Simulation summary

Q: What does scalar-relativistic r2SCAN give for the rubidium–lutetium neutral-atom pair in isolation (most stable electronic state found within the spin-unrestricted approach)?
A: The 2M_S at R = 2 Å is 2, the 2M_S at R = 2.2 Å is 2, the 2M_S at R = 2.4 Å is 2, the 2M_S at R = 2.6 Å is 2, the 2M_S at R = 2.8 Å is 2 and the 2M_S at R = 3 Å is 2.

Task: estimate the DFT (PBEsol) result for a single Cu adatom on Cu(111) with In in a quarter of its top layer (remark: not checked against measurements; the added element's arrangement is assumed).
Answer: lowest-barrier direction's hop activation energy 0.494 eV and activation energy for adatom exchange with a surface atom 0.869 eV

Q: What does PBE0-D3(BJ) give for gaseous TaF4(OSiMe3)?
A: The shortest Ta–F bond distance between the central atom and a ligand is 1.863 Å, the maximum Ta-F distance between the central atom and its ligands is 1.881 Å, the central-atom-to-ligand Ta-O distance is 1.824 Å, the intrinsic atomic orbital charge on the central Ta is 2.17 e and the q(Ta) of the central atom from Bader analysis is 3.20 e.

Task: estimate the transition-state theory on r2SCAN+rVV10 result for a single Mo adatom on W(110) with Ir in a quarter of its top layer (remark: not checked against measurements; the added element's arrangement is assumed).
Answer: adatom hop rate per path along the easy diffusion direction at 25 °C 9.4e-10 s⁻¹, adatom hop rate per path along the easy diffusion direction at 100 °C 2e-05 s⁻¹, adatom hop rate per path along the easy diffusion direction at 250 °C 1.7 s⁻¹ and adatom hop rate per path along the easy diffusion direction at 400 °C 950 s⁻¹

Q: What does DFT-LDA give for (Mg, Sn)-codoped w-AlN with Mg on 4.17% and Sn on 4.17% of cation sites (σ = 0, single SQS configuration, Al44Mg2Sn2N48) (remark: not checked against measurements)?
A: The a-axis length is 3.113 Å and the unit-cell edge c is 4.983 Å.

Q: What does r2SCAN-D4//PBE0-D3(BJ) give for the gas-phase reaction SiMe3(O2CH) → SiHMe3 + CO2 (remark: not checked against measurements)?
A: The enthalpy change of the reaction at 298 K is 79.5 kJ mol⁻¹.

Task: estimate the PBEsol on HSE06 geometries result for As on O's site in monoclinic ZrO2 (P21/c) (charge 0, spin 1/2, on the O site with 3 Zr at a mean 2.09 Å, about C1 symmetry, nucleus: O with 4 Zr at 2.14 to 2.36 Å, 3.02 Å from the atom with the most spin) (remark: this charge is never the stable one).
Answer: Fermi contact hyperfine coupling a_iso of ¹⁷O -13.1 MHz, electron–nuclear dipolar coupling constant T for ¹⁷O (A∥ = A_iso + 2T) -3.22 MHz, CQ(¹⁷O) -0.93 MHz and integrated spin magnetization in the atom's Voronoi volume 0.027 electrons

Task: estimate the HSE06 ΔSCF on r2SCAN geometries result for an O atom (neighbours Zn at 1.89 Å (which has 4 O), Zn at 1.91 Å (5 O), In at 2.10 Å (6 O); 3.59 Å from the defect) at an O vacancy holding one H (charge -1; as H on metal; the missing O was bonded to 3 In and 1 Zn; nearest metals In at 1.7 Å, In at 2.1 Å, In at 2.5 Å, In at 2.7 Å and Zn at 3.7 Å) in a-In–Ga–Zn–O with cation ratio In:Ga:Zn = 3:1:2 (remark: not checked against measurements; a learned potential made the glass; it may ionize in a larger cell; metals trap two of the electrons, and in HSE06 such forms are almost never as stable as charge +1; without the cell's charged background, about 0.2 eV higher per unit of positive charge).
Answer: O 1s core-level binding energy shift relative to the O average in the defect-free film -0.89 eV